{"compound": "La6In2Sb", "system": "(10-10) surface slab, thickness t ≈ 8 Å (ordered-cell indices), Zn substitution at the outermost In sites", "method": "PBEsol", "D(E) averaged from about 0.2 eV below to about 0.2 eV above EF [states/eV per atom]": 1.671}
{"compound": "tetragonal MgLaSn (100) surface", "space_group": "P4/nmm", "system": "film thickness 13.8 Å", "method": "r2SCAN", "D(E) averaged from about 0.2 eV below to about 0.2 eV above EF [states/eV per atom]": 0.761}
{"compound": "BaPdIn", "space_group": "C2/m", "method": "r2SCAN+rVV10", "D(E) averaged from about 0.2 eV below to about 0.2 eV above EF [states/eV per atom]": 0.613}
{"compound": "orthorhombic Ce2Ru2Al", "space_group": "Cmce", "method": "HSE06", "D(E) averaged from about 0.2 eV below to about 0.2 eV above EF [states/eV per atom]": 0.622}
{"compound": "NbPt2", "space_group": "I4/mmm", "method": "r2SCAN+rVV10+SOC", "D(E) averaged from about 0.2 eV below to about 0.2 eV above EF [states/eV per atom]": 0.453, "⟨vF⟩ [10⁵ m/s]": 4.748}
{"compound": "tetragonal Fe2CoPtNi2 (110) surface", "space_group": "P4mm", "system": "film thickness 3.6 Å", "method": "HISS", "D(E) averaged from about 0.2 eV below to about 0.2 eV above EF [states/eV per atom]": 0.248, "electron spin polarization in an energy window around EF [%]": -12.07, "highest spin magnetic moment among all atomic sites [μB]": 3.385}
{"compound": "CuGa2Te4", "system": "(101) surface slab, thickness t ≈ 10 Å (ordered-cell indices), S substitution at the outermost Te sites", "method": "HSE06", "D(E) averaged from about 0.2 eV below to about 0.2 eV above EF [states/eV per atom]": 0.420}
{"compound": "Sc2SbSe", "space_group": "R-3m", "system": "(11-20) surface, 9.9 Å film", "method": "EV93", "D(E) averaged from about 0.2 eV below to about 0.2 eV above EF [states/eV per atom]": 0.502}
{"compound": "orthorhombic TaMn2B4 (010) surface", "space_group": "Immm", "system": "film thickness 7.8 Å", "method": "r2SCAN", "D(E) averaged from about 0.2 eV below to about 0.2 eV above EF [states/eV per atom]": 0.361, "electron spin polarization in an energy window around EF [%]": -12.79, "highest spin magnetic moment among all atomic sites [μB]": 3.107}
{"compound": "rhombohedral Zr2AlC (11-20) surface", "space_group": "R-3m", "system": "film thickness 6.6 Å", "method": "HSEsol", "D(E) averaged from about 0.2 eV below to about 0.2 eV above EF [states/eV per atom]": 0.588}
{"compound": "Y5CuIn4", "space_group": "P4/mmm", "system": "(110) surface, 9.9 Å film", "method": "HSE06", "D(E) averaged from about 0.2 eV below to about 0.2 eV above EF [states/eV per atom]": 0.566}
{"compound": "rhombohedral Sc4Zn3Al (11-20) surface", "space_group": "R-3m", "system": "film thickness 4.7 Å", "method": "PBEsol", "D(E) averaged from about 0.2 eV below to about 0.2 eV above EF [states/eV per atom]": 1.384}
{"compound": "LaZr2Ga2", "space_group": "I4/mmm", "method": "MGGAC", "D(E) averaged from about 0.2 eV below to about 0.2 eV above EF [states/eV per atom]": 1.185}
{"compound": "perovskite calcium ferrate(IV)", "space_group": "Pnma", "system": "(100) slab, film thickness 7.9 Å", "method": "PBEsol", "D(E) averaged from about 0.2 eV below to about 0.2 eV above EF [states/eV per atom]": 0.304, "electron spin polarization in an energy window around EF [%]": -50.33, "highest spin magnetic moment among all atomic sites [μB]": 2.632}
{"compound": "PuSi", "space_group": "Pnma", "system": "(001) surface, 5.6 Å film", "method": "r2SCAN", "D(E) averaged from about 0.2 eV below to about 0.2 eV above EF [states/eV per atom]": 0.921, "electron spin polarization in an energy window around EF [%]": 96.88, "highest spin magnetic moment among all atomic sites [μB]": 5.502}
{"compound": "tetragonal Ti2MoSb (110) surface", "space_group": "P4/mmm", "system": "film thickness 7.2 Å", "method": "r2SCAN", "D(E) averaged from about 0.2 eV below to about 0.2 eV above EF [states/eV per atom]": 0.876}
{"compound": "LaIr2Al2", "system": "(100) surface slab, thickness t ≈ 8 Å (ordered-cell indices), Ga substitution at the outermost Al sites", "method": "HSE06", "D(E) averaged from about 0.2 eV below to about 0.2 eV above EF [states/eV per atom]": 0.433}
{"compound": "SrPt2CuGa", "space_group": "I-4m2", "method": "r2SCAN+SOC", "D(E) averaged from about 0.2 eV below to about 0.2 eV above EF [states/eV per atom]": 0.406}
{"compound": "cubic CaScZnGa", "space_group": "F-43m", "method": "v2-sregTM", "D(E) averaged from about 0.2 eV below to about 0.2 eV above EF [states/eV per atom]": 0.506, "⟨vF⟩ [10⁵ m/s]": 4.428}
{"compound": "Mg2Au4AgAl", "space_group": "R-3m", "system": "(11-20) surface, 11.4 Å film", "method": "SG4", "D(E) averaged from about 0.2 eV below to about 0.2 eV above EF [states/eV per atom]": 0.323}
{"compound": "monoclinic Tc2P3 (100) surface", "space_group": "C2/m", "system": "film thickness 10.2 Å", "method": "PBEsol", "D(E) averaged from about 0.2 eV below to about 0.2 eV above EF [states/eV per atom]": 0.517}
{"compound": "Mg4ZnGa", "space_group": "P4/mmm", "system": "(110) surface, 9.2 Å film", "method": "r2SCAN+rVV10", "remark": "doubtful", "D(E) averaged from about 0.2 eV below to about 0.2 eV above EF [states/eV per atom]": 0.313}
{"compound": "tetragonal Hf2Ti2BiSb (100) surface", "space_group": "I4mm", "system": "film thickness 4.0 Å", "method": "HSE06", "D(E) averaged from about 0.2 eV below to about 0.2 eV above EF [states/eV per atom]": 0.488}
{"compound": "Co4PdNi", "space_group": "Amm2", "system": "(110) surface, 6.4 Å film", "method": "AM05", "D(E) averaged from about 0.2 eV below to about 0.2 eV above EF [states/eV per atom]": 1.185, "electron spin polarization in an energy window around EF [%]": -70.69, "highest spin magnetic moment among all atomic sites [μB]": 1.900}
{"compound": "monoclinic CuIn2Sn2", "space_group": "C2/c", "method": "HSE06", "D(E) averaged from about 0.2 eV below to about 0.2 eV above EF [states/eV per atom]": 0.339}
{"compound": "V2Co2Zn", "space_group": "P4/mbm", "method": "PBEsol", "D(E) averaged from about 0.2 eV below to about 0.2 eV above EF [states/eV per atom]": 0.769, "Hill shear modulus [GPa]": 67.00, "VRH-averaged elastic modulus E [GPa]": 181.4, "C11 [GPa]": 263.4, "C12 [GPa]": 171.7, "C13 [GPa]": 171.6}
{"compound": "Fe5GaAl4", "space_group": "P4/mmm", "system": "(110) surface, 8.1 Å film", "method": "HSE06", "D(E) averaged from about 0.2 eV below to about 0.2 eV above EF [states/eV per atom]": 0.260, "electron spin polarization in an energy window around EF [%]": 14.98, "highest spin magnetic moment among all atomic sites [μB]": 2.885}
{"compound": "Cr3Co", "space_group": "Cmcm", "method": "optB88-vdW", "remark": "doubtful", "D(E) averaged from about 0.2 eV below to about 0.2 eV above EF [states/eV per atom]": 0.764, "electron spin polarization in an energy window around EF [%]": 53.68, "highest spin magnetic moment among all atomic sites [μB]": 1.195}
{"compound": "rhombohedral Hf6NO", "space_group": "R-3", "method": "r2SCAN+D3(BJ)", "D(E) averaged from about 0.2 eV below to about 0.2 eV above EF [states/eV per atom]": 0.407}
{"compound": "YZr2N3", "space_group": "P-3m1", "system": "(11-20) surface, 9.8 Å film", "method": "r2SCAN+SOC", "D(E) averaged from about 0.2 eV below to about 0.2 eV above EF [states/eV per atom]": 0.329}
{"compound": "Hf3TiBi2P2", "space_group": "P3m1", "system": "(11-20) surface, 3.8 Å film", "method": "HSE06", "D(E) averaged from about 0.2 eV below to about 0.2 eV above EF [states/eV per atom]": 0.400}
{"compound": "Au3Sn2Ge2", "space_group": "C2/m", "system": "(001) surface, 18.7 Å film", "method": "rev-vdW-DF2", "D(E) averaged from about 0.2 eV below to about 0.2 eV above EF [states/eV per atom]": 0.382}